hybrid DFT (HSE06) predicts that a Ga dangling bond with three N back-bonds and added OH near the SiO$_{2}$ interface on the polar faces of GaN (0.6 Å inside GaN from interface 1, SiO$_{2}$/GaN on the (0001) Ga face) (remark: one site in one model; one charge is only metastable; a lower structure may be missing; the passivant also bonds to other atoms; its depth differs with its charge; this method missed its lab check) has a (+2/0) charge transition level above the VBM of GaN of -0.01 eV.

RPBE on rescaled r2SCAN geometries predicts that a single F atom inserted into amorphous W$_{2}$C (highest transition state along the easiest infinite diffusion path in a single cell, W neighbor distances 2.05/2.05/2.06 Å, no ZPVE) (remark: not checked against measurements; an unconverged hop may be higher; for H in metallic glasses such barriers are mostly above the measured ones; a learned potential made the glass) has an activation energy for permeation per atom relative to F$_{2}$ gas of 1.30 eV.

ωB97X-D3(BJ) predicts that gaseous Cr(CO)4(SMe2) (name: tetracarbonyl(dimethyl sulfide)chromium) has a Hirshfeld charge of the chromium atom of 0.22 e, a Hirshfeld q$_{min}$(CO ligand) of -0.16 e, a highest q$_{Hirshfeld}$ among the carbonyl ligands of -0.09 e and a Hirshfeld partial charge on the dimethyl sulfide ligand of 0.24 e.

DFT (r2SCAN) gives heavily carbon-doped GaAlAs$_{2}$ (P-4m2) with 12.5% aluminum-site substitution (1.4×10²¹ cm⁻³) (ordered alloy, periodically repeated neutral dopants, lattice constants fixed at the undoped r2SCAN values, no SOC) (remark: not checked against measurements) a calculated energy gap of the pure host crystal of 1.448 eV.

hybrid DFT (HSE06) gives W on Al's site in MgAl2O4 spinel (Fd-3m) (with the pure elements as reservoirs) (remark: a hybrid suits this metal reservoir poorly; not checked against measurements) a defect formation energy at the valence band maximum (q = -1) of 12.55 eV.

DD-PBE0 on HSE06 geometries gives Te on O's site in monoclinic ZrO2 (P21/c) (charge -1, spin 1/2, on the O site with 3 Zr at a mean 2.09 Å, about C1 symmetry, nucleus: Zr with 7 O at 2.04 to 2.30 Å, 3.07 Å from the atom with the most spin) (remark: hardly checked against measurements for such a metal; much of the isotropic part may be the PAW potential's error; the isotropic part is numerically unsure by about 3 MHz; the orbital term is left out, and may be large; the isotropic part lacks core polarization) an a$_{iso}$(⁹¹Zr) of 34.2 MHz.

RPBE//rev-vdW-DF2 predicts that the reaction Co(iPr-dad)2* → Co(CH3CH(CH3)NCHCNCH(CH3)CH3)(iPr-dad)* + H* on Si-terminated CoSi2(111) precovered with 6.1 Co per nm² (1.49 nm² cell, iPr-dad: 1,4-diisopropyl-1,4-diazabutadiene) has an E$_{TS}$ − E(gas-phase reactant) of 0.43 eV.

PBEsol on r2SCAN+rVV10 geometries gives RP Ba$_{4}$Zr$_{3}$O$_{10}$ ((001) thin film, biaxial strain ε = +2%, Cmce symmetry, ideal Ruddlesden–Popper axes, a ≤ b) (remark: not checked against measurements) an average BEC of Ba along a of 2.62 e, a ⟨Z*$_{bb}$⟩ of Ba of 2.62 e, an avg. Ba Born effective charge (BEC, cc component) of 2.89 e, an average BEC of Zr along a of 5.88 e, a ⟨Z*$_{bb}$⟩ of Zr of 5.88 e and an avg. Zr Born effective charge (BEC, cc component) of 5.88 e.